We ran GGA-PBE on monoclinic MgZn$_{2}$O$_{3}$ in Cm, No. 8 (uniaxially strained by +1.6% along [100]) and found that its longest distance from Mg to its first shell of neighbours is 2.002 Å and its mean transverse strain is -0.529 %.
We ran GGA-PBEsol on monoclinic MgSnO$_{2}$ in P2$_{1}$/m, No. 11 (uniaxially strained by +1% along [010]) and found that its longest distance from Mg to its first shell of neighbours is 2.015 Å and its mean transverse strain is -0.206 %.
We ran r²SCAN on monoclinic Mg$_{3}$Zn$_{2}$CdO$_{6}$ in Pm, No. 6 (uniaxially strained by -2.4% along [010]) and found that its longest distance from Mg to its first shell of neighbours is 2.000 Å and its mean transverse strain is 0.816 %.
We ran GGA-PBE on orthorhombic Mg$_{14}$SiBi in Amm2, No. 38 (biaxially strained by -0.75% in the (001) plane) and found that its longest distance from Mg to its first shell of neighbours is 3.328 Å and its strain normal to the (001) plane is 0.696 %.
We ran GGA-PBE on orthorhombic MgPd$_{3}$ in Cmmm, No. 65 and found that its longest distance from Mg to its first shell of neighbours is 2.948 Å.
When orthorhombic ordered Mg$_{0.4}$Zn$_{0.6}$O in Imm2, No. 44 is calculated with r²SCAN, the longest distance from Mg to its first shell of neighbours is 1.970 Å.
When monoclinic ordered MgSe$_{0.75}$Te$_{0.25}$ in Cm, No. 8 (biaxially strained by +1.5% in the (001) plane) is calculated with GGA-PBEsol, the longest distance from Mg to its first shell of neighbours is 2.767 Å and the strain normal to the (001) plane is -1.736 %.
We ran r²SCAN on α-anhydrous magnesium sulfate (biaxially strained by -0.5% in the (001) plane) and found that its longest distance from Mg to its first shell of neighbours is 2.129 Å and its strain normal to the (001) plane is 0.370 %.
When orthorhombic MgCd$_{2}$Zn$_{2}$Te$_{5}$ in Imm2, No. 44 (biaxially strained by -1% in the (001) plane) is calculated with GGA-PBEsol, the longest distance from Mg to its first shell of neighbours is 2.773 Å and the strain normal to the (001) plane is 1.230 %.
We ran rev-vdW-DF2 on monoclinic Mg$_{2}$CuGeO$_{4}$ in Cm, No. 8 (uniaxially strained by -0.75% along [001]) and found that its longest distance from Mg to its first shell of neighbours is 2.160 Å and its mean transverse strain is 0.163 %.
We ran GGA-PBEsol on orthorhombic MgAl$_{3}$ in Cmmm, No. 65 (biaxially strained by -3% in the (001) plane) and found that its longest distance from Mg to its first shell of neighbours is 3.029 Å and its strain normal to the (001) plane is 2.509 %.
When orthorhombic CaMgF$_{4}$ in Cmc2$_{1}$, No. 36 (under 4 GPa pressure) is calculated with GGA-PBE, the longest distance from Mg to its first shell of neighbours is 2.054 Å and the change in volume is -5.291 %.
We ran r²SCAN on monoclinic Mg$_{2}$SnSiN$_{4}$ in C2, No. 5 (under 8 GPa pressure) and found that its longest distance from Mg to its first shell of neighbours is 2.075 Å and its change in volume is -4.478 %.
We ran GGA-PBEsol on orthorhombic magnesium silicon nitride and found that its longest distance from Mg to its first shell of neighbours is 2.122 Å.
We ran GGA-PBEsol on monoclinic Mg$_{5}$Cd$_{2}$O$_{7}$ in C2/m, No. 12 (biaxially strained by -2% in the (001) plane) and found that its longest distance from Mg to its first shell of neighbours is 2.246 Å and its strain normal to the (001) plane is 1.539 %.
When MgCdW2O8 in P2 is calculated with r²SCAN (remark: doubtful), the longest distance from Mg to its first shell of neighbours is 2.217 Å.
We ran GGA-PBE on MgZrTa2O8 in Cm (+3% biaxial strain in the (001) plane) and found that its longest distance from Mg to its first shell of neighbours is 2.209 Å and its strain normal to the (001) plane is -1.591 %.
When monoclinic magnesium metagermanate (MgGeO$_{3}$) in C2/m, No. 12 (biaxially strained by -1% in the (001) plane) is calculated with GGA-PBEsol, the longest distance from Mg to its first shell of neighbours is 2.112 Å and the strain normal to the (001) plane is 0.446 %.
We ran r²SCAN on monoclinic ordered Mg$_{0.25}$Zn$_{0.75}$O in Pm, No. 6 (biaxially strained by +1.5% in the (010) plane) and found that its longest distance from Mg to its first shell of neighbours is 1.983 Å and its strain normal to the (010) plane is -1.271 %.
When orthorhombic MgZn$_{5}$O$_{6}$ in C222, No. 21 (uniaxially strained by -3% along [001]) is calculated with GGA-PBEsol, the longest distance from Mg to its first shell of neighbours is 1.964 Å and the mean transverse strain is 1.317 %.
We ran GGA-PBEsol on orthorhombic MgAg$_{2}$ in Cmcm, No. 63 (under 8 GPa pressure) and found that its longest distance from Mg to its first shell of neighbours is 2.987 Å and its change in volume is -7.318 %.
When orthorhombic MgPtTiO$_{4}$ in Imma, No. 74 (uniaxially strained by +1% along [001]) is calculated with GGA-PBEsol, the longest distance from Mg to its first shell of neighbours is 2.071 Å and the mean transverse strain is -0.330 %.
We ran GGA-PBEsol on high-temperature clinoenstatite (MgSiO3) in C2/c (-1% uniaxial strain along [010]) and found that its longest distance from Mg to its first shell of neighbours is 2.271 Å and its mean transverse strain is 0.277 %.
We ran GGA-PBEsol on olivine dimagnesium silicate (under 6 GPa pressure) and found that its longest distance from Mg to its first shell of neighbours is 2.169 Å and its change in volume is -4.255 %.
We ran GGA-PBE on orthorhombic ordered Mg$_{0.75}$Zn$_{0.25}$O in Imm2, No. 44 and found that its longest distance from Mg to its first shell of neighbours is 2.155 Å.